Simulation summary

Compound; Space group; System; Theory; Remark; Result; experiment
orthorhombic YPt2Si; Pnma; (100) surface, 10.9 Å slab; LDA; -; vacuum work function 5.07 eV; -
BeAg2SnS4; I-42m; (100) surface, 10.5 Å film; PET-OMat-S (machine-learned potential); -; surface energy γ 0.63 J/m^2; -
GaF3; Cmcm; -; GW (G₀W₀@r²SCAN); -; "theoretical largest spacing between adjacent energy levels near the Fermi level 9.811 eV; theoretical energy separation between the highest filled and lowest empty states 9.811 eV"; GaF3 (R-3c): band gap = 9.8 eV
TiTaMoIr; -; (110) film, about 9 Å thick; HSE06; -; theoretical energy gap 0.00 eV; -
pseudowollastonite-type strontium metasilicate; -; B_Si (site 1 of 2), sublattice concentration 1/6; LDA; -; "total magnetization of the cell 0.999 μB; maximum site-projected spin moment 0.368 μB"; -
rhombohedral LaCrAs2; R-3m; (11-20) surface, 4.0 Å slab; HSEsol; doubtful: it includes the strain energy of another functional's geometry; surface energy γ 1.09 J/m^2; -
MoPtPd; Imm2; (010) surface, 9.8 Å film; r²SCAN+SOC; doubtful: it includes the strain energy of another functional's geometry; surface energy γ 2.76 J/m^2; -
monoclinic Ti2Mo3Si4; P21/c; -; HSE12s+SOC; -; theoretical energy gap 0.00 eV; -
monoclinic Al2Cu; P21/m; (010) surface, 7.0 Å slab; PBEsol; -; vacuum work function 4.17 eV; -
monoclinic MgCdSSe; Cm; (010) surface, 6.3 Å slab; HISS; -; VBM depth below vacuum 6.93 eV; -
NiAlNO; P4/nmm; (100) surface, 5.3 Å film; PBEsol; -; "average nearest-neighbor distance 1.864 Å; slab thickness between the outermost nuclei 3.842 Å; minimum interatomic distance 1.841 Å"; -
tetragonal CsCuF3; I4/mcm; (100) surface, 12.9 Å slab; r²SCAN+SOC; doubtful: it includes the strain energy of another functional's geometry; surface energy γ 0.29 J/m^2; -
TlSnCl3; R3c; Bi substituting for Sn, 1 in 6; LDA; doubtful: the moment doesn't fit the electron count, so bands are partly filled on this k-mesh; "total magnetization of the cell 0.556 μB; maximum site-projected spin moment 0.351 μB"; -
tetragonal AuAg2Sn; P4/mmm; neutral V_Ag, 32-atom host supercell; HSE12s; -; density of states within about 0.4 eV of the Fermi energy 0.281 states/eV per atom; -
GaAlSb2; I-42d; (110) surface, 8.7 Å film; HISS+SOC; -; theoretical energy gap 1.33 eV; -
InAl4P3Sb2; R3m; -; r2SCAN; -; mean atomic volume 24.9 A^3/atom; -
trigonal In2AlPSb2; P3m1; neutral In_Al (next to 4 Sb), 48-atom host supercell; HSE06; -; theoretical energy separation between the highest filled and lowest empty states 0.075 eV; -
monoclinic In3Al2P3Sb2; Cm; Ge_P (site 3 of 3), sublattice concentration 1/9; r²SCAN-L; doubtful: it includes the strain energy of another functional's geometry; energy of substitution 1.41 eV; -
orthorhombic Ta2NbP; Cmcm; (010) surface, 14.4 Å slab; r2SCAN; -; "average nearest-neighbor distance 2.547 Å; slab thickness between the outermost nuclei 12.98 Å; minimum interatomic distance 2.472 Å"; -
orthorhombic Zn4STe3; Amm2; neutral V_S, 32-atom cell, chemical potentials of the pure elements; PET-OMat-S+D3(BJ) (machine-learned potential); -; formation enthalpy 3.67 eV; -
rhombohedral tricalcium tungstate; R-3; vanadium-on-W substitution (site 1 of 2), sublattice concentration 1/4; PBEsol; -; energy of substitution 2.59 eV; -
rhombohedral KRuO3; R-3m; -; mBEEF; doubtful: it includes the strain energy of another functional's geometry; formation energy from the elements -1.41 eV per atom; -
orthorhombic SrLa7; Immm; (100) surface, 9.2 Å slab; HISS; -; theoretical energy gap 0.00 eV; -
cubic diamond (carbon); -; -; PBEsol; -; "G_H 529.6 GPa; isotropic Young's modulus in the Voigt–Reuss–Hill (VRH) scheme 1143 GPa; elastic modulus C11 1074 GPa; elastic modulus C12 141.3 GPa; elastic modulus C44 576.5 GPa; Poisson's ratio (Hill) 0.079"; shear modulus = 535 GPa (diamond, Voigt-Reuss-Hill average), Young's modulus = 1141 GPa (diamond), C11 = 1076 GPa (diamond, single crystal, 293 K, ultrasonic), C12 = 125 GPa (diamond, 300 K), C44 = 576 GPa (cubic, single crystal), Poisson's ratio = 0.07 (diamond, CVD)